Calculated properties

We ran PBEsol ΔSCF on r2SCAN+rVV10 geometries on a C atom (in C2H5O; bonded to 3 H and C) of reacted Si(OEt)4 (split into C6H15O3Si (on O) and C2H5O (on Si)) on dried amorphous SiO2, with strained, exposed Si and 1.4 free OH per nm² (coverage 0.69 per nm²) (remark: not checked against measurements; one small patch, and a learned potential made the glass; the surface is metastable, as it has a lower form; other products may be lower) and found that its core-level C 1s binding-energy shift (relative to C bonded to 3 H and C in gaseous Si(OEt)4) is 0.14 eV.